{"formula": "reaction HCOOH* → HCO* + OH* on Ru(10-15) precovered with 1.2 dmbd per nm²", "case": "1.69 nm² cell, dmbd: 2,3-dimethylbutadiene", "xc": "optB88-vdW//rev-vdW-DF2", "remark": "the same calculation in rev-vdW-DF2 missed its lab check on clean surfaces' barriers; any barrier to entering the layer is left out", "apparent activation barrier, referenced to the gas-phase reactant [eV]": -0.98}
{"formula": "hydroxylated wurtzite ZnO(10-10) with 3.0 on-top OH, 3.0 μ-OH and 3.0 H2O per square nanometre", "case": "O atom (in C5HF6O2; bonded to C, and to Zn of the surface) of reacted hexafluoroacetylacetone (enol) (split into C5HF6O2 (on Zn) and H (on O)), adsorption density 0.75 nm⁻²", "xc": "PBEsol ΔSCF on r2SCAN+rVV10 geometries", "remark": "not checked against measurements; other products may be lower", "O 1s binding energy shift with respect to O bonded to C in Hhfac vapor [eV]": -2.38}
{"formula": "α-Al2O3", "sg": "R-3c", "case": "Zr on Al's site next to interstitial H, charge -2, spin 1, about C3 symmetry, nucleus: Al with 6 O at 1.84 to 1.98 Å, 4.77 Å from the atom with the most spin, mean of 3 alike", "xc": "DD-PBE0 on HSE06 geometries", "net spin within the atom's Voronoi cell [electrons]": 0.002}
{"formula": "HCOOH* → COOH* + H* on Rh(211) with 1.7 hfac ligands per nm² preadsorbed", "case": "1.78 nm² cell, hfac: hexafluoroacetylacetonate", "xc": "harmonic transition-state theory on RPBE//rev-vdW-DF2", "remark": "the layer has a lower arrangement that the search missed; the search may have missed a lower arrangement of the layer; the saddle is mainly another motion than the bond's breaking", "log10 of the forward rate coefficient in s⁻¹ at 200 °C": 6.6, "log10 of the forward rate coefficient in s⁻¹ at 300 °C": 7.7, "log10 of the forward rate coefficient in s⁻¹ at 400 °C": 8.5, "log10 of the reverse reaction rate per site in s⁻¹ at unit coverages and 300 °C": 1.6}
{"formula": "the gas-phase ligand exchange Al(CH3)2Cl + Al(N(CH3)2)3 → Al(N(CH3)2)(CH3)2 + Al(N(CH3)2)2Cl", "xc": "ωB97X-D3(BJ)", "entropy of reaction at 298 K and 1 bar [J/(mol K)]": 6.0, "ΔZPE_rxn [kJ/mol]": 1.6}
{"formula": "ligand release Al(CH3CH(CH2)CH3)I2* → AlI2* + CH3CH(CH2)CH3* on the Al-terminated D023 ZrAl3(110) slab", "xc": "r2SCAN+rVV10//rev-vdW-DF2", "remark": "the same calculation in rev-vdW-DF2 missed its lab check; no saddle, as the path falls straight to the products; a reactant or product has no intact minimum", "top of the proposed energy profile, with the gas-phase reactant as the zero of energy [eV]": -2.17}
{"formula": "β-silicon carbide", "case": "Ti_{C} center, off-site Ti (Ti_i-vacancy-like), q = +1, spin moment 1 μB per defect, n_def = 1×10²⁰ cm⁻³, carrier scattering not included", "xc": "HSE06 (partly with r2SCAN force constants) + T-matrix and Boltzmann transport", "remark": "the same calculation in r2SCAN missed its lab check on dopants that give free carriers; the defect's scattering is probably a little low; leaves out scattering by the defect's spin or reorientation; may not be converged in the phonon mesh; from a small supercell, whose images affect the defect strongly", "lattice thermal conductivity κL at 300 K for a boundary mean free path of 20 nm [W/m-K]": 25.2, "lattice thermal conductivity κL at 300 K for a boundary mean free path of 100 nm [W/m-K]": 47.0, "lattice thermal conductivity κL at 300 K for a boundary mean free path of 1000 nm [W/m-K]": 76.0}
{"formula": "H/Ge(001)-(2×1) (fully covered apart from the reacting sites)", "case": "band of the rock of GeH3 bonded to Ge (4 modes per cell) at the reacting site after the step Ge2H6(g) → GeH3* + GeH3* (at the two atoms of one dimer (bare Ge and bare Ge)), 2.6 nm² per periodic cell", "xc": "r2SCAN+rVV10", "remark": "the product may have lower forms", "harmonic band position averaged over modes with intensities as weights [cm^-1]": 450, "harmonic wavenumber after deuteration (H → D) [cm^-1]": 330}
{"formula": "molybdenum phosphide", "sg": "P-6m2, hexagonal", "case": "vacancy-assisted zirconium migration, substitutional on the Mo site, paired with V_Mo", "xc": "RPBE on r2SCAN geometries", "remark": "not checked against measurements; a structure wasn't relaxed in its final electronic state", "impurity–vacancy binding energy (positive if attractive) [eV]": 0.04}
{"formula": "clean Si(100)-p(2×2) with buckled dimers", "case": "C atom (bonded to 3 H and N; one of 4 alike) of intact adsorbed Hf(NEtMe)4, adsorption density 0.42 nm⁻²", "xc": "r2SCAN on r2SCAN+rVV10 geometries", "ground-state Bader charge of C [e]": 0.35, "q_Bader(C) with the core hole (hole charge included) [e]": -0.80, "Bader electrons gained by the adsorbate upon core-hole creation (overestimates the charge transfer)": 0.25, "range (max − min) of C 1s shifts over like atoms in the initial-state approximation [eV]": 0.55}
{"formula": "Hf0.5Zr0.5O2 in the polar orthorhombic Pca2_1 structure with La replacing 12.5% and Ti replacing 6.25% of the cations, charge-balanced by vacancies on 3.12% of the O sites", "case": "fully relaxed, single Hf13Zr13La4Ti2O62 SQS", "xc": "r2SCAN+rVV10", "remark": "not checked against measurements", "tr(ε∞)/3": 4.86}
{"formula": "amorphous InGaZnO4 with 6.9 OH/nm²", "case": "band of the O-H stretch of OH bonded to Ga (the lower in wavenumber of 2 such; one mode per cell) at the reacting site after the step O-GaMe2* + H2O → O-GaMe(OH)* + CH4 (earlier: GaMe3 binds at O-H and loses Me as CH4), 1.2 nm² per periodic cell", "xc": "rev-vdW-DF2", "remark": "one small patch, and a learned potential made the glass; the product may have lower forms", "average bond length for the stretching mode [Å]": 0.978}